Simulation summary

GGA-PBEsol predicts that Y4Rh3Pd (space group P4/mmm, no. 123) has a lowest zone-centre optic mode frequency (negative when imaginary) of 79.38 cm^-1, a phonon-induced electrical resistivity parallel to the basal plane at 300 K of 10.61 micro-ohm cm, a c-axis electron-phonon resistivity at 300 K of 8.324 micro-ohm cm, an electron-phonon interaction constant lambda of 0.166 and an electron MFP at 300 K of 16.76 nm.
DFT-LDA predicts that PbB2HfO6 (space group R-3) has an electron effective mass m* of 0.68 m_0.
HSE predicts that Nb6RhAu (space group Pm-3, no. 200) (remark: doubtful: it includes the strain energy of another functional's geometry) has a formation energy from the elements of -0.26 eV per atom.
HSE predicts that BaBi2Se4 (space group R-3m, no. 166) has a computed energy gap of 1.13 eV.
GGA-PBEsol predicts that Ba2Pd3 (space group Immm, no. 71) has an incompressibility of 63 GPa.
r²SCAN predicts that Ni3PdGa8 (space group Pm-3m, no. 221) (remark: doubtful) has an electronic density of states near the Fermi level (within about 0.4 eV) of 0.340 states/eV per atom.
GFN1-xTB (tight binding) gives cobalt monosilicide (CoSi) (space group Pnma, no. 62) (+2.4% biaxial strain in the (001) plane, other dimensions held) (remark: doubtful: it relaxed to a cell whose proportions differ from the given one's by over 8%) a strain energy per atom of 16.13 meV/atom and a mean in-plane stress σ∥ (positive = tensile) of 7.638 GPa.
r²SCAN predicts that Ta2SiGe (space group P2/m) has an electronic density of states near the Fermi level (within about 0.2 eV) of 0.388 states/eV per atom, an average vF of 8.023 10⁵ m/s, a free-carrier plasma energy averaged over all directions of 7.021 eV and an orientation-averaged ρλ product of 9.106 10⁻¹⁶ Ω m².